Task: estimate the HSE06 result for Mg2SSe (Ima2, No. 46) (remark: doubtful: it includes the strain energy of another functional's geometry).
Answer: relative energy vs. P-4m2 ordering 1.204 meV/atom

Q: What does RPBE give for Hf3ZrO8 (I-42m, No. 121) (remark: doubtful: it includes the strain energy of another functional's geometry)?
A: The relative energy vs. P-4m2 ordering is 0.414 meV/atom.